First-principles data

Crystal; Symmetry; System; Method; Remark; Result; experimental value
MgMnCu2N; P4/mmm, no. 123; -; TPSS; -; "density of states within about 0.4 eV of the Fermi level 0.361 states/eV per atom; largest spin moment on one atom 2.616 μB"; -
W2Ru5Pt; Amm2, no. 38; -; DFT (PBEsol); -; volume 14 Å³ per atom; -
TaNbFe; Fmmm, no. 69; -; hybrid DFT (HSE06); -; density of states within about 0.2 eV of the Fermi level 0.585 states/eV per atom; -
Mg2Al6N; Fm-3m; -; rMS-RPBEl; -; volume 16 Å³ per atom; -
LaNi2In; R-3m, no. 166; -; DFT (r2SCAN); -; formation energy -0.4 eV per atom; -
V2ZnO; Cmcm, no. 63; -; DFT (PBEsol); -; formation energy -1.0 eV per atom; -
Zr3Rh; Pm-3n; on the lattice of Nb3Rh; DFT (r2SCAN); -; computed band gap 0.0 eV; unstrained Zr3Rh (phase not stated): band gap = 0 eV (a metal, no gap)
Ga2TeS; P4/mmm; at 2 GPa; rSCAN; -; "density of states within about 0.2 eV of the Fermi level 0.319 states/eV per atom; mean Fermi velocity 9.405 10⁵ m/s"; -
Mg2HfZrN4; P2/m, no. 10; -2% equibiaxial strain in (001); rev-vdW-DF2; doubtful; electron effective mass 0.35 electron masses; -
GaAlNSb; P3m1; -; DFT (r2SCAN); -; "density of states within about 0.2 eV of the Fermi level 0.271 states/eV per atom; mean Fermi velocity 5.453 10⁵ m/s"; -
CrCo2; Cmcm, no. 63; +2% equibiaxial strain in (001); hybrid DFT (HSE06); -; "density of states within about 0.2 eV of the Fermi level 0.614 states/eV per atom; energy relative to the unstrained cell 14.46 meV/atom; mean in-plane stress, positive in tension 10.93 GPa"; -
BaFeS2O8; P-3m1, no. 164; under uniaxial strain of +1.5% in the [0001] direction; PET-OMat-S (machine-learned potential); -; volume 15 Å³ per atom; -
Sn5Mg2Se3Te4; Imm2, no. 44; -; PET-OMAD-S (machine-learned potential); -; formation energy -0.5 eV per atom; -
MnIr4CuGa2; P4/mmm; -; DFT (PBEsol); -; "density of states within about 0.4 eV of the Fermi level 0.624 states/eV per atom; largest spin moment on one atom 3.053 μB"; -
PbZnSSe; P63mc, no. 186; -; DFT (PBEsol); doubtful; hole mass (harmonic mean over directions) 0.548 m_e; -
CoNi2In3; P4/mmm, no. 123; -; DFT (r2SCAN); -; formation energy 0.0 eV per atom; -
Mg2YPO6; R3, no. 146; -; DD-r2SCANH; -; computed smallest direct gap 8.346 eV; -
LaY3Zn3Ga; R3m, no. 160; ordered R3m structure with 50% unlike-atom pairs; r2SCAN+rVV10+SOC; -; density of states within about 0.4 eV of the Fermi level 0.761 states/eV per atom; -
wurtzite InAs; P63mc; +4.5% shear strain between [0001] and [1-100]; r2SCAN0; -; "energy relative to the unstrained cell 4.921 meV/atom; shear stress 1.272 GPa"; -
PbZn2O3; Immm; -; hybrid DFT (HSE06); -; elastic Debye temperature 348.6 K; -
Cu5Fe; Cmmm; -; DFT (r2SCAN); -; magnetic moment 0.5 μB per atom; -
Zr4Nb5; P-3m1, no. 164; at the lattice parameters of Ta4Nb5; DFT (PBEsol); -; density of states within about 0.2 eV of the Fermi level 1.707 states/eV per atom; -
BaAu; Pm-3m; -; hybrid DFT (HSE06); -; "density of states within about 0.2 eV of the Fermi level 0.649 states/eV per atom; mean Fermi velocity 7.797 10⁵ m/s"; -
CaLaFe4Ge4; P4/mmm; -; hybrid DFT (HSE06); doubtful: the cell isn't fully relaxed; magnetic moment 1.2 μB per atom; -
CrPt9Ag2; P4/mmm, no. 123; FM; hybrid DFT (HSE06); doubtful: it includes the strain energy of another functional's geometry; formation energy -0.1 eV per atom; -
As4Se2S3; C2/c; -; r2SCAN-L; doubtful; extinction coefficient at 589 nm 0.972; -
C16H6N4O4; P21; at 1.5 GPa; HSE06+D3(BJ); -; computed band gap 2.0 eV; -
Al4ZrGeS10; Amm2, no. 38; -; DFT (PBEsol); -; volume 21 Å³ per atom; -
SrTlB2O6; R-3, no. 148; -; DFT (PBEsol); -; formation energy -2.0 eV per atom; -
Na2ThSb2; P-3m1, no. 164; +1.5% shear deformation between [1-100] and [11-20]; DFT (r2SCAN); doubtful; electron effective mass 0.64 electron masses; -
C8H8ClNO6; P-1, no. 2; external pressure of 4 GPa; HSE06+D3; -; "longest distance from H to its first shell of neighbours 1.083 Å; change in volume -15.21 %"; -
MgPbP2; I-42d, no. 122; under uniaxial strain of +2.4% in the [001] direction; DFT-LDA; -; "onset of strong absorption (10 per μm) 1.232 eV; reflectance at 589 nm 35.70 %; refractive index at 589 nm 3.280; extinction coefficient at 589 nm 1.444; refractive index at 193 nm 1.301; extinction coefficient at 193 nm 2.361"; -